Calculated properties

Compound & Space group & System & observed & Method & Remark & Result \\
\hline
MgGePSb & R3m & - & - & PBE & - & ΔE$_{f}$ 0.07 eV atom⁻¹ \\
InGaNAs & Pm & uniaxially strained by -1% along [010] & - & PBEsol & - & d$_{max}$ from Ga to its first coordination shell 2.118 angstrom; mean ε$_{trans}$ 0.267 % \\
Ru2PtAgAl & I4mm & +4.5% uniaxial strain along [110], other dimensions held & - & MACE-MPA-0 (machine-learned potential) & - & energy relative to the unstrained structure 22.08 meV atom⁻¹; σ$_{uniaxial}$ (tensile > 0) 10.04 GPa \\
In$_{5}$P$_{3}$Bi$_{2}$ & I$\bar{4}$m2 & - & - & SevenNet-0 (machine-learned potential) & doubtful: it relaxed to a cell whose proportions differ from the given one's by over 8% & ΔE$_{f}$ -0.06 eV atom⁻¹ \\
Sn$_{2}$GeTe$_{3}$ & P$\bar{3}$m1 & +1% (0001) biaxial strain & - & PBEsol & - & mean in-plane stress σ$_{∥}$ (positive = tensile) 0.479 GPa \\
FeNiB & Fmmm & -0.5% (100) biaxial strain & - & PBEsol & - & d$_{max}$ from Ni to its first coordination shell 2.104 angstrom; perpendicular strain ε$_{⊥}$ along the (100) normal 0.517 % \\
Nb$_{3}$AlC$_{2}$ & P6$_{3}$/mmc & -2% (0001) biaxial strain & - & CHGNet 0.3.0 (machine-learned potential) & - & average volume per atom 13.4 A^3/atom \\
Zr$_{2}$MoRu$_{3}$Si$_{3}$ & Amm2 & uniaxially strained by +1% along [100] & - & r2SCAN & - & average volume per atom 15.2 A^3/atom \\
gamma-gallium selenide & R3m & -2% (0001) biaxial strain & unstrained GaSe (γ, R3m): highest zone-centre phonon 307.4 cm⁻¹ (single crystal, 298 K, A1 mode, Raman scattering) & PBE+D3(BJ) & without LO-TO splitting & highest-frequency Γ mode without LO–TO splitting 310 cm^-1 \\
ordered In$_{0.5}$Al$_{0.5}$P$_{0.5}$As$_{0.5}$ & R3m & shear strain of +2.25% between the [1$\bar{1}$00] and [0001] directions & - & HSE06+D3(BJ) & - & computed E$_{g}$ 1.38 eV \\
Ca2BiTaO6 & I4/m & - & - & LDA & - & lowest optical phonon frequency at Γ (imaginary shown as negative) -209.1 cm^-1 \\
cubic niobium monocarbide & - & - & shear modulus 200 GPa (cubic, 293 K), Young's modulus 580 GPa, C11 620 GPa (rock salt, single crystal), C12 200 GPa (rock salt, single crystal) & PBEsol & - & density of states N(E) averaged over approximately E$_{F}$ ± 0.2 eV 0.358 states/eV per atom; average band velocity magnitude at E$_{F}$ 8.244 10⁵ m/s; G$_{VRH}$ 215.0 GPa; Young's modulus (Voigt–Reuss–Hill average) 527.6 GPa; second-order elastic constant C$_{11}$ 714.9 GPa; second-order elastic constant C$_{12}$ 125.6 GPa \\
magnesium orthogermanate & Fd$\bar{3}$m & +2% equibiaxial strain in (110), other strain components zero & - & rigid-ion Morse (force field) & - & energy relative to the unstrained structure 9.809 meV atom⁻¹; mean in-plane stress σ$_{∥}$ (positive = tensile) 7.187 GPa \\
TaWMo$_{2}$Si$_{8}$ & Pmmm & +1.5% (100) biaxial strain & - & PBEsol+SOC & - & density of states N(E) averaged over approximately E$_{F}$ ± 0.4 eV 0.221 states/eV per atom \\
ordered Cd$_{2}$P$_{3}$I$_{0.5}$Cl$_{0.5}$ & C2 & +1.6% equibiaxial strain in (010), other strain components zero & - & PBE & - & reciprocal of the direction-averaged inverse hole effective mass 0.546 m_e; energy relative to the unstrained structure 3.011 meV atom⁻¹; mean in-plane stress σ$_{∥}$ (positive = tensile) 1.438 GPa \\
Nb$_{2}$AlC MAX phase & P6$_{3}$/mmc & 6 GPa & - & PBE & - & lowest optical phonon frequency at Γ (imaginary shown as negative) 87.08 cm^-1 \\
TiCoCuAl & Pmmm & same cell size and shape as TiCoPtAl & - & revPBE & - & computed E$_{g}$ 0.00 eV \\
tetragonal silicon disulfide & I$\bar{4}$2d & - & - & PET-MAD-S 1.6 (machine-learned potential) & doubtful: it includes the strain energy of another functional's geometry & relative total energy (Ibam phase taken as zero) 14.34 meV atom⁻¹ \\
ScLuF6 & P2/m & - & - & LAK & - & average volume per atom 12.8 A^3/atom \\
Fe$_{2}$Pt$_{3}$Ni & P2/m & shear strain of +3% between the [001] and [010] directions & - & PBE & - & density of states N(E) averaged over approximately E$_{F}$ ± 0.2 eV 0.959 states/eV per atom; spin polarization ratio near the Fermi energy -55.06 %; highest spin magnetic moment among all atomic sites 2.998 μ_B; energy relative to the unstrained structure 2.769 meV atom⁻¹; shearing stress 2.127 GPa \\
SrZrO3 & Pnma & - & - & PBE & - & relative total energy (Pm$\bar{3}$m phase taken as zero) -46.23 meV atom⁻¹ \\
cubic SrSnO3 & Pm-3m & - & - & PET-OMat-S (machine-learned potential) & - & lowest optical phonon frequency at Γ (imaginary shown as negative) 55.71 cm^-1 \\
MoNi$_{2}$Cu & P$\bar{6}$m2 & - & - & PET-OMat-S (machine-learned potential) & - & incompressibility 181 GPa \\
ordered CdCl$_{1.5}$Br$_{0.5}$ & P3m1 & - & - & PBE+D4 & - & computed min. direct gap 2.864 eV \\